First-principles data

When InGaAl2N4 in I-42m is calculated with LDA, the volume is 11.6 Å³/atom.
We ran r2SCAN on rutile rhodium(IV) oxide and found that its volume is 10.4 Å³/atom.